Crystal  Space group  Case  Theory  Calculated band gap Eg [eV]  experiment
ZrTaSiN  R3m  -  LDA  0.00  -
PbSb  P4/mmm  -  r2SCAN+D3(BJ)  0.00  PbSb (phase not stated): band gap = 0 eV (a metal, no gap)
CdBiO2Cl  -  isolated sheet  WC  3.22  -
ZrSi3O8  Fmm2  -  r²SCAN  5.41  -
Ag2Cu3  R-3m  -  r²SCAN  0.00  -
Pb4HgSeTe4  R3m  -  rev-vdW-DF2  0.43  -
BiAsO4  I-4  at 1 GPa  HSE06  4.34  -
CdI2-type MgI2  P-3m1  -  GW (G0W0@PBE)  5.17  -